First-principles data

| Formula | Symmetry | Method | Result |
|---|---|---|---|
| orthorhombic MnCoCuGe2 | Pmma | r²SCAN | largest local moment 3.22 μ_B; saturation magnetization 0.00 T; magnitude of the spin polarization at the Fermi level 0.0 %; min(E_non-FM) − EFM -53 meV per magnetic atom |
| cubic LiMg2Zr | Fm-3m | r²SCAN | largest local moment 0.73 μ_B; saturation magnetization 0.00 T; magnitude of the spin polarization at the Fermi level 0.0 %; min(E_non-FM) − EFM -45 meV per magnetic atom |
| LuTiO3 perovskite | - | r2SCAN+U | largest local moment 0.68 μ_B; saturation magnetization 0.21 T; min(E_non-FM) − EFM 4 meV per magnetic atom |
| orthorhombic NiSi5P3 | F222 | r²SCAN | largest local moment 0.37 μ_B; saturation magnetization 0.00 T; magnitude of the spin polarization at the Fermi level 0.0 %; min(E_non-FM) − EFM -10 meV per magnetic atom |